Calculated properties

NpSi3 in Pm-3m
functional: r2SCAN
density: 8.24 g/cm3

FeNiF$_{4}$ in Pnc2
functional: r²SCAN+U
density: 4.56 g/cm3